| Formula | Space group | Theory | Result |
|---|---|---|---|
| ordered CdSe0.8Te0.2 | R3m | PET-MAD-S 1.6 (machine-learned potential) | cell volume per atom 30.1 Å3/atom |
| NbV4Co | F-43m | DFT (PBEsol) | enthalpy of formation 0.17 eV atom⁻¹ |
| Pt7Ge | Fm-3m | PET-OMAD-S (machine-learned potential) | speed of sound (longitudinal, polycrystalline) 3.999 km/s; transverse acoustic velocity v_T in polycrystalline form 1.586 km/s; θ_D from elastic constants 217.0 K |
| NbSn2S5Se | P3m1 | r2SCAN+rVV10 | density of states within about 0.2 eV of the Fermi energy 0.262 states/eV per atom |